[r2SCAN] Ti2Co3IrPt2 (C2/m) (remark: doubtful): Ir–neighbour distance averaged over the 12 closest atoms = 2.672 Å, Pt–neighbour distance averaged over the 12 closest atoms = 2.672 Å
[PET-MAD-S 1.6 (machine-learned potential)] GaAlNAs (Pmn21): formation enthalpy = -0.6 eV/atom
[LDA] TaV2SnS8 (P2/m), Ga substitutional on vanadium (site 2 of 2), sublattice concentration 1/4 (remark: doubtful: it includes the strain energy of another functional's geometry): substitution energy E_sub = 1.4 eV
[PBE0] Ba3Mg2As4 (C2/m) (remark: doubtful: the run may have ended in a false, metastable or unconverged electronic or spin state): calculated energy separation between the highest filled and lowest empty states = 0.112 eV
[LDA] Zr6GeBi2 (10-10) (P-62m), 13.2-Å-thick slab: mean density of states in a window of roughly ±0.2 eV centred on EF = 0.858 states/eV per atom
[LAK] SrPb3Sb2O (Imm2) (remark: doubtful: it includes the strain energy of another functional's geometry): formation enthalpy = -0.7 eV/atom
[PET-OMat-S (machine-learned potential)] La5As4S (I4/mmm): lowest q = 0 optical phonon frequency ν_opt (minus sign if imaginary) = 42.53 1/cm
[PBEsol] MnBiO4, (110) slab, with a thickness of about 8 Å, orientation given in the ordered crystal's own axes: total magnetic moment per atom = 0.3 μ_B/atom
[optPBE-vdW] NiAu (P4/nmm) (remark: doubtful: the k-mesh, or the interpolation on it, may be too coarse): total magnetic moment per atom = 0.2 μ_B/atom
[LDA] Al4P3As (11-20) (P3m1), 5.8-Å-thick slab (remark: doubtful: it includes the strain energy of another functional's geometry): specific surface energy = 1.0 J/m^2
[PBEsol+SOC] ZrGaAl2 (I4/mmm), neutral Al monovacancy, supercell of 36 atoms: mean density of states in a window of roughly ±0.4 eV centred on EF = 0.409 states/eV per atom
[PBEsol] La2Pd2PAsO2 (P4mm), neutral La monovacancy (site 1 of 2), supercell of 32 atoms: mean density of states in a window of roughly ±0.4 eV centred on EF = 0.341 states/eV per atom